Simulation summary

formula; space group; system; functional; volume [Å³ per atom]
NbSiTa2; Ama2; -1% isotropic strain within the (010) plane; r2SCAN+rVV10; 16.3